Calculated properties

Calculations on Nd2Co5Zn2 (space group R-3m) with PBE yield a lattice constant a of 5.131 Å and a lattice constant c of 37.24 Å.
With r²SCAN, we obtain for HfNbO4 (space group R-3m, rhombohedral) ([0001] axis strained uniaxially by +2.4%) a lattice constant a of 3.495 Å, a lattice constant c of 17.90 Å, a density of 8.823 g/cm³, a mean distance to the nearest neighbour of 2.157 Å, a shortest distance from Hf to its first shell of neighbours of 2.160 Å and a longest distance from Hf to its first shell of neighbours of 2.231 Å.
With PBEsol, we obtain for orthorhombic MnFePtCo (space group Pmmm) (-0.5% equibiaxial strain in (100)) a lattice constant a of 3.635 Å, a lattice constant b of 3.642 Å, a lattice constant c of 7.215 Å, a density of 12.68 g/cm³, a mean distance to the nearest neighbour of 2.561 Å and a shortest distance from Mn to its first shell of neighbours of 2.561 Å.
Calculations on a sheet of nickel(II) selenide with PBE yield a lattice constant a of 3.890 Å, a mean distance to the nearest neighbour of 2.339 Å, a height between the outermost atoms of 2.600 Å, a shortest distance from Ni to its first shell of neighbours of 2.339 Å and a longest distance from Ni to its first shell of neighbours of 2.339 Å.